Simulation summary

Within a mean-field microkinetic model on optB88-vdW//rev-vdW-DF2 (worse than guessing on published processes), thermal Ir ALD on Ir(211) using (MeCp)Ir(CHD) followed by O3 (doses: 10 Pa for 2 s then 100 Pa for 10 s, with 5 s purges, chd: 1,3-cyclohexadiene) (remark: this model missed its lab check; every site acts as a step edge in the model; the precursor already loosens a ligand as it lands; the model has no sink for the precursor's carbon, so any that stays limits growth; crowding rests on a rough rule; saturation is unsure, as dense layers rebuild the surface; unlimited, CVD-like growth from an endless supply of gas, with solid C favoured) is found to have a net Ir deposition per ALD cycle at 200 °C of 150 atoms/nm² and a net Ir deposition per ALD cycle at 300 °C of 390 atoms/nm².